Calculated properties

Compound  Case  Theory  Remark  High-frequency dielectric constant perpendicular to the c axis  Optical dielectric constant along the c-axis
wurtzite AlN with Mg on 16.7% of the cation sites and Si on 16.7% of the cation sites  (0001) film at +2% biaxial strain, one quasi-random Al32Mg8Si8N48 cell  r²SCAN+rVV10  this method missed its lab check  4.30  4.44